DFT results

the titanium vanadium carbide TiV2C2 [Immm, #71] was studied in DFT-r2SCAN, where its crystallographic density Dx equals 5.22 g cm⁻³, its decomposition energy (negative if stable) equals 13 meV atom⁻¹, its E_coh per atom equals 6.58 eV per atom and its D(EF) equals 0.36 per eV per atom.
Within DFT-r2SCAN, CrBO3 (chromium(III) borate) [R-3c, #167] is found to have a crystallographic density Dx of 4.26 g cm⁻³, a decomposition energy (negative if stable) of -35 meV atom⁻¹ and an E_coh per atom of 6.16 eV per atom.
Within DFT-r2SCAN, TaSbO4 [Pnna, #52] is found to have a crystallographic density Dx of 7.42 g cm⁻³, a decomposition energy (negative if stable) of -34 meV atom⁻¹ and an E_coh per atom of 6.07 eV per atom. Experiment gives TaSbO4 (stibiotantalite, Pna21) a density of 7.53 g/cm³.
Within DFT-r2SCAN, W2Fe3Si [P63/mmc] is found to have a crystallographic density Dx of 12.33 g cm⁻³, a decomposition energy (negative if stable) of -8 meV atom⁻¹, an E_coh per atom of 5.92 eV per atom and a D(EF) of 0.51 per eV per atom.
Cu2HgSnTeS3 [Cm, #8] was studied in r²SCAN+rVV10, where its crystallographic density Dx equals 6.04 g cm⁻³, its decomposition energy (negative if stable) equals 69 meV atom⁻¹ and its E_coh per atom equals 3.33 eV per atom.
the nickel cobalt sulfide NiCoS4 [P21/c, #14] was studied in DFT-r2SCAN, where its crystallographic density Dx equals 4.63 g cm⁻³, its decomposition energy (negative if stable) equals 7 meV atom⁻¹, its E_coh per atom equals 3.97 eV per atom and its D(EF) equals 0.16 per eV per atom.
CdI2-type GeI2 [P-3m1] was studied in rev-vdW-DF2, where its crystallographic density Dx equals 5.06 g cm⁻³ and its decomposition energy (negative if stable) equals -135 meV atom⁻¹.
ZnGa2GeN4 [Pmn21] was studied in DFT-r2SCAN, where its crystallographic density Dx equals 6.10 g cm⁻³, its decomposition energy (negative if stable) equals -1 meV atom⁻¹ and its E_coh per atom equals 4.27 eV per atom.
Within DFT-r2SCAN, the lanthanum chromium selenide LaCrSe3 [Pnma, #62] is found to have a crystallographic density Dx of 6.23 g cm⁻³, a decomposition energy (negative if stable) of -13 meV atom⁻¹ and an E_coh per atom of 4.60 eV per atom.
Within DFT-r2SCAN, MgGeO3 (magnesium metagermanate) [P21/c, #14] is found to have a crystallographic density Dx of 4.27 g cm⁻³, a decomposition energy (negative if stable) of 6 meV atom⁻¹ and an E_coh per atom of 5.17 eV per atom. Experiment gives MgGeO3 (ilmenite, R-3) a density of 4.97 g/cm³.
the rubidium gadolinium tungsten oxide RbGdW2O8 [C2/c, #15] was studied in r²SCAN+U, where its crystallographic density Dx equals 7.51 g cm⁻³ and its decomposition energy (negative if stable) equals -42 meV atom⁻¹.
the indium titanium oxide In2Ti2O7 [Fd-3m, #227] was studied in r²SCAN+U, where its crystallographic density Dx equals 5.89 g cm⁻³.
the barium bismuth oxide Ba2Bi2O5 [P21/c, #14] was studied in DFT-r2SCAN, where its crystallographic density Dx equals 7.56 g cm⁻³, its decomposition energy (negative if stable) equals -21 meV atom⁻¹ and its E_coh per atom equals 4.63 eV per atom.
Within DFT-r2SCAN, the lithium yttrium selenide LiYSe2 [R-3m, #166] is found to have a crystallographic density Dx of 4.55 g cm⁻³, a decomposition energy (negative if stable) of -50 meV atom⁻¹ and an E_coh per atom of 4.66 eV per atom.
Within DFT-r2SCAN, the strontium copper silicide Sr3Cu2Si3 [Cmcm, #63] is found to have a crystallographic density Dx of 4.14 g cm⁻³, a decomposition energy (negative if stable) of 59 meV atom⁻¹, an E_coh per atom of 3.79 eV per atom and a D(EF) of 0.52 per eV per atom.
Within DFT-r2SCAN, Ba9Nb2O(CN2)N8 [P-1, #2] is found to have a crystallographic density Dx of 5.58 g cm⁻³, a decomposition energy (negative if stable) of -25 meV atom⁻¹ and an E_coh per atom of 5.13 eV per atom.
Within r²SCAN+rVV10, SbSe [P-3m1, #164] is found to have a crystallographic density Dx of 5.94 g cm⁻³, a decomposition energy (negative if stable) of 22 meV atom⁻¹, an E_coh per atom of 2.97 eV per atom and a D(EF) of 0.03 per eV per atom.
SnGe3O8 [P3221, #154] was studied in DFT-r2SCAN, where its crystallographic density Dx equals 4.47 g cm⁻³, its decomposition energy (negative if stable) equals 145 meV atom⁻¹ and its E_coh per atom equals 4.82 eV per atom.
Within DFT-r2SCAN, Cu3Ge (tricopper germanide) [Pm-3m, #221] is found to have a crystallographic density Dx of 8.82 g cm⁻³, a decomposition energy (negative if stable) of 34 meV atom⁻¹, an E_coh per atom of 3.86 eV per atom and a D(EF) of 0.30 per eV per atom.
CuAu-ordered Ga2SbAs was studied in r²SCAN+rVV10, where its crystallographic density Dx equals 5.49 g cm⁻³, its decomposition energy (negative if stable) equals 35 meV atom⁻¹ and its E_coh per atom equals 3.27 eV per atom.
Within DFT-r2SCAN, Sc4BS3 [Cmmm, #65] is found to have a crystallographic density Dx of 3.47 g cm⁻³, a decomposition energy (negative if stable) of 21 meV atom⁻¹, an E_coh per atom of 5.68 eV per atom and a D(EF) of 0.23 per eV per atom.
Bi4SeS2 [R-3m, #166] was studied in r²SCAN+D4, where its crystallographic density Dx equals 7.89 g cm⁻³, its decomposition energy (negative if stable) equals 42 meV atom⁻¹ and its D(EF) equals 0.11 per eV per atom.
ScMg2Cu intermetallic [I4/mmm, #139] was studied in DFT-r2SCAN, where its crystallographic density Dx equals 3.35 g cm⁻³, its decomposition energy (negative if stable) equals 15 meV atom⁻¹, its E_coh per atom equals 2.96 eV per atom and its D(EF) equals 0.70 per eV per atom.
Nb2C [P-3m1] was studied in rev-vdW-DF2, where its crystallographic density Dx equals 7.81 g cm⁻³, its decomposition energy (negative if stable) equals 15 meV atom⁻¹ and its D(EF) equals 0.41 per eV per atom. Experiment gives Nb2C (P-3m1) a density of 7.85 g/cm³ (Mo2C type, x-ray).